DFT results

rubidium ytterbium iodide RbYbI3 (Pnma, #62) by r²SCAN+rVV10 -> effective mass of electrons 0.59 m₀